{"compound": "GaAs", "space_group": "F4̄3m", "system": "S on As's site at the Ga core of the 90° Shockley partial, Burgers vector 1/6⟨112⟩, line along ⟨110⟩, glide plane (111), core structure: glide set, with the double-period reconstruction, one defect per 16.0 Å of line", "method": "HSE06 on r²SCAN geometries", "remark": "the same calculation in r2SCAN missed its lab check in Si; includes the potential of a charged line, which depends on the cell", "segregation energy to the dislocation with EF at VBM + 0.45 eV, sign chosen so that positive means attraction [eV]": 0.61, "segregation energy to the dislocation with EF at VBM + 1.19 eV, sign chosen so that positive means attraction [eV]": 0.61}
{"compound": "Ru", "space_group": "P6₃/mmc", "system": "Sn on Ru's site at the prismatic ⟨a⟩ edge dislocation, dislocation with 1/3⟨11-20⟩ Burgers vector on the (11̄00) slip plane, line sense along [0001], supercell length 8.5 Å per defect along the line", "method": "r²SCAN on PBEsol geometries", "remark": "this method missed its lab check in other metals", "dislocation binding energy Eb (Eb > 0 means attraction) [eV]": 1.96}
{"compound": "Si", "space_group": "Fd3̄m", "system": "Ni on Si's site at the Frank partial of interstitial type, Burgers vector 1/3⟨111⟩, line along ⟨110⟩, fault plane (111), core structure: 5/7 ring, with every atom fourfold, one defect per 15.4 Å of line", "method": "r2SCAN meta-GGA", "remark": "this method missed its lab check", "segregation energy to the dislocation with EF at VBM + 0.16 eV, sign chosen so that positive means attraction [eV]": 1.69, "segregation energy to the dislocation with EF at VBM + 0.42 eV, sign chosen so that positive means attraction [eV]": 1.71}
{"compound": "Ni", "space_group": "Fm3̄m", "system": "Mg on Ni's site at the 1/2⟨110⟩ edge dislocation, Burgers vector b = 1/2⟨110⟩, ξ = ⟨112⟩, glide on (111), linear defect density of 1 per 8.7 Å", "method": "RPBE", "remark": "the same calculation in r2SCAN missed its lab check", "dislocation binding energy Eb (Eb > 0 means attraction) [eV]": 0.43}
{"compound": "Al", "space_group": "Fm3̄m", "system": "Cu on Al's site at the 1/2⟨110⟩ edge dislocation, Burgers vector b = 1/2⟨110⟩, ξ = ⟨112⟩, glide on (111), linear defect density of 1 per 9.8 Å", "method": "r²SCAN on PBEsol geometries", "remark": "this method missed its lab check", "dislocation binding energy Eb (Eb > 0 means attraction) [eV]": 0.23}
{"compound": "Mo", "space_group": "Im-3m", "system": "interstitial He at the 1/2⟨111⟩ screw dislocation, Burgers vector 1/2⟨111⟩, line along ⟨111⟩, one defect per 8.1 Å of line", "method": "DFT (PBEsol)", "remark": "the same calculation in r2SCAN missed its lab check in other metals", "dislocation binding energy Eb (Eb > 0 means attraction) [eV]": 1.16}
{"compound": "SiC", "space_group": "P6₃mc", "system": "interstitial C at the C core of the basal 90° Shockley partial, 4H polytype, Burgers vector 1/3⟨1-100⟩, line along ⟨11-20⟩, glide plane (0001), core structure: glide set, with the double-period reconstruction, one defect per 12.3 Å of line", "method": "HSE06 on r²SCAN geometries", "remark": "the same calculation in r2SCAN missed its lab check in Si", "segregation energy to the dislocation with EF at VBM + 0.49 eV, sign chosen so that positive means attraction [eV]": 3.96, "segregation energy to the dislocation with EF at VBM + 2.91 eV, sign chosen so that positive means attraction [eV]": 5.72}
{"compound": "Ge", "space_group": "Fd3̄m", "system": "interstitial H at the perfect screw dislocation, Burgers vector 1/2⟨110⟩, line along ⟨110⟩, core structure: glide set, reconstructed with a double period, one defect per 16.1 Å of line", "method": "HSE06 on r²SCAN geometries", "remark": "the same calculation in r2SCAN missed its lab check in Si; an electronic state is unsure", "segregation energy to the dislocation with EF at VBM + 0.17 eV, sign chosen so that positive means attraction [eV]": 0.75, "segregation energy to the dislocation with EF at VBM + 0.42 eV, sign chosen so that positive means attraction [eV]": 0.93}
{"compound": "GaP", "space_group": "F4̄3m", "system": "interstitial Ni at the P core of the 30° Shockley partial, Burgers vector 1/6⟨112⟩, line along ⟨110⟩, glide plane (111), core structure: glide set, with its core atoms paired along the line, one defect per 15.4 Å of line", "method": "r2SCAN meta-GGA", "remark": "this method missed its lab check in Si", "defect–dislocation binding energy for q = 0, positive for attraction [eV]": 0.70}
{"compound": "GaN", "space_group": "P6₃mc", "system": "As on N's site at the threading screw (c-type) dislocation, pure screw, b = [0001] along its own line, minimum-energy core found, single defect in a cell 10.4 Å long along the line", "method": "HSE06 on r²SCAN geometries", "remark": "the same calculation in r2SCAN missed its lab check in Si", "segregation energy to the dislocation with EF at VBM + 1.36 eV, sign chosen so that positive means attraction [eV]": 3.99, "segregation energy to the dislocation with EF at VBM + 3.07 eV, sign chosen so that positive means attraction [eV]": 3.21}
{"compound": "Cu", "space_group": "Fm3̄m", "system": "P on Cu's site at the 1/2⟨110⟩ edge dislocation, Burgers vector b = 1/2⟨110⟩, ξ = ⟨112⟩, glide on (111), linear defect density of 1 per 8.7 Å", "method": "r²SCAN on PBEsol geometries", "remark": "this method missed its lab check", "dislocation binding energy Eb (Eb > 0 means attraction) [eV]": 0.29}
{"compound": "W", "space_group": "Im-3m", "system": "Zn on W's site at the 1/2⟨111⟩ screw dislocation, Burgers vector 1/2⟨111⟩, line along ⟨111⟩, one defect per 8.2 Å of line", "method": "RPBE on PBEsol geometries", "remark": "the same calculation in r2SCAN missed its lab check", "dislocation binding energy Eb (Eb > 0 means attraction) [eV]": 0.69}